Simulation summary

Task: estimate the r²SCAN+U+rVV10 result for NaPuVBr₆ in No. 163.
Answer: convex hull distance ΔE_hull 33 meV atom⁻¹, density 4.88 g/cm^3 and spin-orbit-corrected formation energy per atom -1.616 eV atom⁻¹

Q: What does r2SCAN meta-GGA give for Cu3Zn2Al2 in R-3m?
A: The orbital-resolved DOS at EF for Cu 3d (eV⁻¹ per Cu atom) is 0.077, the orbital-resolved DOS at EF for Zn 3d (eV⁻¹ per Zn atom) is 0.008 and the orbital-resolved DOS at EF for Al 3p (eV⁻¹ per Al atom) is 0.37.

Task: estimate the r2SCAN meta-GGA result for YbPtGe₂ in No. 71.
Answer: germanium 4s occupation number per atom 1.3, normalized first moment of the occupied Ge 4s projected density of states about EF -8.94 eV, germanium 4p occupation number per atom 2.7 and normalized first moment of the occupied Ge 4p projected density of states about EF -3.51 eV

Q: What does r2SCAN meta-GGA give for SrPdBN in No. 129?
A: The imaginary part of the interband dielectric function at 3 eV is 9.8 and the imaginary part of the interband dielectric function at 5 eV is 3.6.

Q: What does r²SCAN+rVV10 give for CH₈CuN₂O₅P₂ in No. 15?
A: The average Bader volume of N is 16.3 Å3, the average Bader volume of H is 5.8 Å3, the average Bader volume of Cu is 9.1 Å3, the average Bader volume of C is 4.0 Å3, the average Bader volume of P is 4.7 Å3 and the average Bader volume of O is 15.0 Å3.

Task: estimate the r2SCAN meta-GGA result for TiW3N4 in Pm-3m.
Answer: imaginary part of the interband dielectric function at 3 eV 3.4 and imaginary part of the interband dielectric function at 5 eV 4.1

Task: estimate the r2SCAN meta-GGA result for Ba₂MgAu₇ in No. 115.
Answer: nearest-neighbour Au–Au distance 2.72 Å, NN Mg–Au separation 2.79 Å and NN Ba–Au separation 3.36 Å

Task: estimate the r²SCAN+U result for CoAlOsO6 in P-31c.
Answer: saturation magnetisation μ_0M_s 0.26 T and spin polarization of the density of states at the Fermi level -100 %

Task: estimate the r2SCAN meta-GGA result for Ta₂Nb in No. 164.
Answer: Drude plasma frequency 6.67 eV, Fermi-surface rms average of vF 5.07 ×10⁵ m/s, ρλ 5.95 ×10⁻¹⁶ Ω m², min. plasma freq. 6.66 eV, largest principal plasma frequency 6.67 eV and ρλ product along the best axis 5.94 ×10⁻¹⁶ Ω m²

Task: estimate the r2SCAN meta-GGA result for IrO₂F in No. 9.
Answer: Fermi-level density of states 0.14 per eV per atom

Q: What does r²SCAN+rVV10 shifted to the HSE06 gap give for Ag2ZnGeTe4 in I-4?
A: The calculated onset–gap separation (E_onset − E_gap) is 0.14 eV, the photon energy at which the direct absorption coefficient reaches 10 μm⁻¹ is 1.68 eV, the α_dir(589 nm) is 35 per μm and the maximum theoretical PV efficiency for a 0.5-micrometer-thick absorber (direct absorption only) is 26.9 %.

Q: What does HSE06 hybrid DFT give for BiZnF₅ in No. 14?
A: The calculated minimum direct energy gap is 6.11 eV, the bandgap calculated with spin–orbit coupling (SOC) is 5.48 eV and the calculated spin-orbit-corrected direct band-gap energy is 5.65 eV.

Q: What does r²SCAN+rVV10 give for AgC₄O₂Br₂ in No. 14?
A: The bromine 4p occupation number per atom is 4.9 and the occupied Br 4p band centre relative to the VBM is -3.07 eV.

Task: estimate the r2SCAN meta-GGA result for Zr₂Ti₃Ir in No. 194.
Answer: principal component of the electric field gradient at the zirconium site 6.58 ×10²¹ V/m², asymmetry parameter of the electric field gradient at Zr 0.00, size of the Zr NMR quadrupolar coupling CQ 28.0 MHz, Zr NQR frequency ν_NQR (highest line) 8.41 MHz, principal component of the electric field gradient at the titanium site -1.48 ×10²¹ V/m² and asymmetry parameter of the electric field gradient at Ti 0.27

Task: estimate the r2SCAN meta-GGA result for Mg₁₄TiCu in No. 187.
Answer: net magnetization 0.00 μ_B/atom

Task: estimate the r2SCAN meta-GGA result for LiEuPS₄ in No. 142.
Answer: net magnetization 1.00 μ_B/atom